DFT results

Task: estimate the r²SCAN+rVV10 result for the band of the symmetric Mo-O stretch of O bonded to Mo (one mode per cell) at the reacting site after the step O-H* + MoO2Cl2 → O-MoO2Cl* + HCl on hydroxylated MgO(111), with 13.1 bridging OH per nm² (0.9 nm² cell) (remark: the product may have lower forms).
Answer: average bond length for the stretching mode 1.703 angstrom and interatomic force constant along the bond axis, from the Cartesian Hessian 44.8 eV/Å²